Calculations on a manganese dopant on a silicon site in zinc-blende carborundum (3C structure, spin-2 center with net charge -1 and roughly Cs symmetry) with r2SCAN on HSE06 geometries yield a sum of C atomic spin populations of 0.08 electrons, a sum of Mn atomic spin populations of 3.53 electrons and a sum of Si atomic spin populations of 0.39 electrons. With hybrid DFT (HSE06), we obtain for Ge on C's site next to a vacancy of C in C [Fd-3m] (charge +1, spin 1/2, about C2h symmetry) a sum of C atomic spin populations of 1.01 electrons and a sum of Ge atomic spin populations of -0.01 electrons.